DFT results

- Y6PdPtAg4 (space group I4/mmm): AM05 (remark: doubtful: it includes the strain energy of another functional's geometry) enthalpy of mixing ΔH_mix from the P4/mmm end members Y3PdAg2 and Y3PtAg2 -2.343 meV/atom